Task: estimate the r²SCAN result for TiCuGa (P-6m2).
Answer: calculated band gap 0.00 eV